the PbSn4Se5 (100) surface [I4/mmm, No. 139] (8.5 Å film) was studied in GGA-PBEsol, where its surface energy equals 0.33 J m-2.
the rutile-type IrO2 (100) surface (11.4 Å film) was studied in RPBE (remark: doubtful: it includes the strain energy of another functional's geometry), where its surface energy equals 1.62 J m-2.
the Mo3CrN4 (11-20) surface [P-6m2, No. 187] (7.0 Å film) was studied in PET-OMat-S (machine-learned potential), where its surface energy equals 2.08 J m-2.
Within GGA-PBE, the ordered Sn0.5Ge0.5O2 (110) surface [I4_1md, No. 109] (9.4 Å film) is found to have a surface energy of 0.81 J m-2.